[GGA-PBEsol] YAl3N4 (space group I-42m), using the YGa3N4 cell parameters (remark: without LO-TO splitting): maximum zone-center phonon frequency (no LO-TO splitting) = 618 cm^-1
[PET-OMAD-S (machine-learned potential)] BeCu2GeTe4 (space group I-42m), using the BeCu2SiTe4 cell parameters (remark: without LO-TO splitting): maximum zone-center phonon frequency (no LO-TO splitting) = 485 cm^-1
[GGA-PBEsol] La2NiO2 (space group I4/mmm), using the La2NiN2 cell parameters (remark: without LO-TO splitting): maximum zone-center phonon frequency (no LO-TO splitting) = 573 cm^-1
[GGA-PBEsol] BaCdB2O5 (space group C2) (remark: without LO-TO splitting): maximum zone-center phonon frequency (no LO-TO splitting) = 1307 cm^-1
[GGA-PBEsol] NaBeAs (space group P63/mmc) (remark: without LO-TO splitting): maximum zone-center phonon frequency (no LO-TO splitting) = 584 cm^-1
[GGA-PBEsol] Ba2BeN2 (space group I4/mmm) (remark: without LO-TO splitting): maximum zone-center phonon frequency (no LO-TO splitting) = 1179 cm^-1
[r²SCAN] Zn3SbI3 (space group Pm) (remark: without LO-TO splitting): maximum zone-center phonon frequency (no LO-TO splitting) = 244 cm^-1
[HSE06] Mo2SnC (space group P-6m2) (remark: without LO-TO splitting): maximum zone-center phonon frequency (no LO-TO splitting) = 597 cm^-1
[MACE-MPA-0 (machine-learned potential)] TiNiZnIn (space group F-43m) (remark: without LO-TO splitting): maximum zone-center phonon frequency (no LO-TO splitting) = 195 cm^-1
[GGA-PBEsol] NaLi2O9 (space group Imm2) (remark: without LO-TO splitting): maximum zone-center phonon frequency (no LO-TO splitting) = 1085 cm^-1
[HSE06] RbLiHgF6 (space group P312) (remark: without LO-TO splitting): maximum zone-center phonon frequency (no LO-TO splitting) = 467 cm^-1
[PET-OMat-S+D3(BJ) (machine-learned potential)] SiF4 (space group I-43m), P = 4 GPa (remark: without LO-TO splitting): maximum zone-center phonon frequency (no LO-TO splitting) = 946 cm^-1